Simulation summary

unsupported 8-cation-layer (111) slab cleaved from ferroelectric o-ZrO$_{2}$ (Pca21), top and bottom surfaces each with 4 adsorbed H$_{2}$O per 46 Å² cell, polar direction c by r2SCAN+rVV10 (remark: not checked against measurements) => expansion (+) or contraction (−) of the 1–2 cation layer spacing relative to bulk (numbering starts at the face the polarization points toward) 1.0 %, expansion (+) or contraction (−) of the 2–3 cation layer spacing relative to bulk (numbering starts at the face the polarization points toward) 0.7 %, expansion (+) or contraction (−) of the 3–4 cation layer spacing relative to bulk (numbering starts at the face the polarization points toward) 0.6 %, expansion (+) or contraction (−) of the 4–5 cation layer spacing relative to bulk (numbering starts at the face the polarization points toward) 0.6 %, expansion (+) or contraction (−) of the 5–6 cation layer spacing relative to bulk (numbering starts at the face the polarization points toward) 0.7 %, expansion (+) or contraction (−) of the 6–7 cation layer spacing relative to bulk (numbering starts at the face the polarization points toward) 0.6 %
unsupported 4-cation-layer HfO$_{2}$ ($\bar{1}$01) slab cleaved from the monoclinic P21/c phase, clean surface by r2SCAN+rVV10 (remark: this method missed its lab check; the film left that phase as it relaxed, and what it became depends on the search) => Δd_1,2/d$_{bulk}$ (cation layers counted from the surface, average of both surfaces) -9.8 %, Δd_2,3/d$_{bulk}$ (cation layers counted from the surface, average of both surfaces) -16.3 %